Computed values

compound & symmetry & theory & result \\
\hline
rubidium gold hydride Rb$_{2}$AuH & Cmcm & r2SCAN+rVV10 & ∂E$_{g}$/∂p -83.8 meV/GPa; computed volume deformation potential of the band gap a$_{V}$ 1.26 eV; computed slope of the minimum direct gap vs. ln(V/V$_{0}$) 1.26 eV; inverse volume compressibility 15.0 GPa \\
magnesium manganese oxide MgMn$_{4}$O$_{8}$ & Pc & r2SCAN+U & ∂E$_{g}$/∂p -7.6 meV/GPa; computed volume deformation potential of the band gap a$_{V}$ 1.02 eV; computed slope of the minimum direct gap vs. ln(V/V$_{0}$) 1.03 eV; fractional change in magnetic moment per fractional change in volume 0.31; inverse volume compressibility 135 GPa \\